At the DFT (r2SCAN) level, TiZn in P4/mmm shows a real part ε$_1$ of the complex permittivity for 633 nm light of 0.54 and a dielectric loss factor ε″ at 633 nm wavelength of 18.